First-principles data

LDA gives a film, in (010) orientation, of CaAgGe2 (thickness: approx. 8 Å, indexing: ordered cell) a density of states within about 0.2 eV of the Fermi level of 0.450 states/eV per atom. PBEsol gives CeTeCl (P4/nmm) a lattice constant a of 4.406 Å, a lattice constant c of 8.136 Å, a density of 6.374 g/cm³, a mean distance to the nearest neighbour of 3.039 Å and a shortest distance between two atoms of 2.945 Å. r2SCAN+D3(BJ)-ATM predicts that a (110)-oriented surface of thortveitite-type scandium pyrogermanate (No. 12) (15.4 Å thin film) has an electron affinity of 2.9 eV. HSE06+D3(BJ) predicts that a freestanding sheet of ordered Sn0.8Ge0.2S0.8Se1.2 (No. 8) (layer count 1) has a calculated band gap of 1.4 eV. rVV10 predicts that VSnS4 (No. 12) has a net moment of 0.1 μB per atom. r2SCAN predicts that the (10-11) surface of HfCu2 (P6/mmm) (11.2 Å film) has a mean distance to the nearest neighbour of 2.498 Å, a distance between the film's outermost nuclei of 9.800 Å and a shortest distance between two atoms of 2.392 Å. PBEsol gives the (11-20) surface of BaRhZn2 (R3m) (4.4 Å film) a density of states within about 0.2 eV of the Fermi level of 0.393 states/eV per atom. r2SCAN predicts that Sc2Co3Sn2 (Cm) has a lattice constant a of 7.493 Å, a lattice constant b of 4.327 Å, a lattice constant c of 7.449 Å, a density of 7.357 g/cm³, a mean distance to the nearest neighbour of 2.621 Å and a mean distance from Co to its 11 nearest neighbours of 2.749 Å. SCAN+rVV10 gives cadmium incorporated on the titanium sublattice in tetragonal lead titanate (1/8 substitution) (remark: doubtful: it includes the strain energy of another functional's geometry) a substitution energy of 9.5 eV. PET-OMat-S (machine-learned potential) predicts that a neutral Zr vacancy (site 1 of 4) in Zr8Ga4CN3 (P-3m1) (48-atom cell, from the pure elements) has a defect formation energy of 4.5 eV. HISS predicts that antimony incorporated on the tellurium sublattice in ordered Mg0.5Cd0.25Hg0.25Te (No. 82) (1/16 substitution) (remark: doubtful) has a net spin moment of the cell of 1 μB and a largest spin moment on one atom of 0.302 μB. r2SCAN gives Cd3PbSnSe2Te3 (No. 5) a calculated band gap of 0.1 eV.